## ordered Sc$_{0.75}$Al$_{0.25}$N [#11]
LDA results
remark: doubtful: it includes the strain energy of another functional's geometry
relative energy E$_{rel}$ (reference: P2/m ordering): -22.12 meV per atom